First-principles data

According to r2SCAN, PbGeO4 (I41/a) has a G of 49 GPa and a modulus of elasticity in tension of 132 GPa.
According to r²SCAN+rVV10, titanium monotelluride (#194) has a G of 49 GPa and a modulus of elasticity in tension of 116 GPa.
At the r2SCAN level, Na3Bi2O6 (P2/c) shows a G of 31 GPa and a modulus of elasticity in tension of 81 GPa.
According to r²SCAN+rVV10, Na2Pd2Sb (#64) has a G of 20 GPa and a modulus of elasticity in tension of 53 GPa.
At the r2SCAN level, La5O13Si3 (#176) shows a G of 48 GPa and a modulus of elasticity in tension of 128 GPa.
At the r2SCAN level, AuC2Ta3 (#164) shows a G of 126 GPa and a modulus of elasticity in tension of 324 GPa.
At the r2SCAN level, Al16Ga8In7IrO48 (#1) shows a G of 69 GPa and a modulus of elasticity in tension of 181 GPa.
At the r2SCAN level, Al4F25H7Li20 (#146) shows a G of 30 GPa and a modulus of elasticity in tension of 76 GPa.
At the r²SCAN+rVV10 level, NaSiBO4 (I-4) shows a G of 60 GPa and a modulus of elasticity in tension of 152 GPa.
At the r2SCAN level, La2CuSiI (P63/mmc) shows a G of 34 GPa and a modulus of elasticity in tension of 84 GPa.
At the r2SCAN level, Ir8SiTa2 (#123) shows a G of 179 GPa and a modulus of elasticity in tension of 452 GPa.
According to r2SCAN, HgO4Os (#65) has a G of 33 GPa and a modulus of elasticity in tension of 90 GPa.
At the r²SCAN+rVV10 level, GaBP2 (I-42d) shows a G of 96 GPa and a modulus of elasticity in tension of 228 GPa.
According to r2SCAN, B2BaO6Th (#148) has a G of 29 GPa and a modulus of elasticity in tension of 77 GPa.
At the r²SCAN+U level, MgNi2O4 (#51) shows a G of 93 GPa and a modulus of elasticity in tension of 232 GPa.
According to r2SCAN, Bi2Si2O7 (Aea2) has a G of 49 GPa and a modulus of elasticity in tension of 122 GPa.
According to r²SCAN+rVV10, NbTeSeI2 (P-1) has a G of 13 GPa and a modulus of elasticity in tension of 33 GPa.
At the r²SCAN+U level, LaMnO6Sb (#149) shows a G of 61 GPa and a modulus of elasticity in tension of 161 GPa.
At the r2SCAN level, SrSi4O9 (C2/m) shows a G of 36 GPa and a modulus of elasticity in tension of 84 GPa.
At the r2SCAN level, STaTi (#25) shows a G of 76 GPa and a modulus of elasticity in tension of 186 GPa.
According to r2SCAN, NiY2 (#156) has a G of 15 GPa and a modulus of elasticity in tension of 40 GPa.
According to r2SCAN, AsBiO3 (#14) has a G of 15 GPa and a modulus of elasticity in tension of 38 GPa.
At the r2SCAN level, PdAg2 (C2/m) shows a G of 40 GPa and a modulus of elasticity in tension of 108 GPa.
According to r2SCAN, BrC2Sc2Ta (#194) has a G of 90 GPa and a modulus of elasticity in tension of 221 GPa.
At the r²SCAN+rVV10 level, Ag2CdSe2SiTe2 (#5) shows a G of 14 GPa and a modulus of elasticity in tension of 37 GPa.
According to r²SCAN+rVV10, copper chromate (#11) has a G of 39 GPa and a modulus of elasticity in tension of 98 GPa.
At the r²SCAN+U level, As16Ba7CuFe8O44 (#1) shows a G of 33 GPa and a modulus of elasticity in tension of 84 GPa.
According to r²SCAN+rVV10, La2Th (#139) has a G of 22 GPa and a modulus of elasticity in tension of 54 GPa.
According to r2SCAN, L12 AgCu3 has a G of 44 GPa and a modulus of elasticity in tension of 119 GPa.
At the r2SCAN level, N4NbScZr2 (#119) shows a G of 164 GPa and a modulus of elasticity in tension of 407 GPa.
At the r2SCAN level, Fe7Rh2Ga (P4/mmm) shows a G of 87 GPa and a modulus of elasticity in tension of 227 GPa.
At the r2SCAN level, Pt2In2O7 (Fd-3m) shows a G of 110 GPa and a modulus of elasticity in tension of 283 GPa.